Simulation summary

HSE06 gives PdRaBr6 [R-3m, rhombohedral] a volume of 33.1 Å^3/atom.